First-principles data

compound	system	functional	remark	result
AlH$_2$(N,N'-dimethylacetamidinate) adsorbed on Ru(0001)	Me-amd: N,N'-dimethylacetamidinate	rev-vdW-DF2	some starts fell apart, so it may be short-lived	d_Al–H of the adsorbed species 1.93 Å
AlH(N(CH3)2)2 adsorbed on Al-terminated Al3Ti(110)	-	rev-vdW-DF2	-	d_Al–H of the adsorbed species 1.78 Å
AlH(CH3)Cl adsorbed on Al-terminated θ-CuAl2(001)	-	rev-vdW-DF2	-	d_Al–H of the adsorbed species 1.75 Å
AlH2(EtCp) adsorbed on Al/Ir-terminated IrAl(110)	-	rev-vdW-DF2	a bond is so stretched that an adsorbate may be little more than its pieces; a pose with a barely broken bond is lower; some starts fell apart, so it may be short-lived	d_Al–H of the adsorbed species 1.59 Å
Al(CH3)2Cp adsorbed on Al/Co-terminated CoAl(110)	-	rev-vdW-DF2	some starts fell apart, so it may be short-lived	d_Al–H of the adsorbed species 1.95 Å; d_C–H of the adsorbed species 1.22 Å; longest C–C bond in the adsorbed species 1.55 Å
AlH(CH$_3$)I adsorbed on an aluminum-terminated γ-TiAl(110) slab	-	rev-vdW-DF2	some starts fell apart, so it may be short-lived	d_Al–H of the adsorbed species 1.80 Å; d_Al–I of the adsorbed species 2.84 Å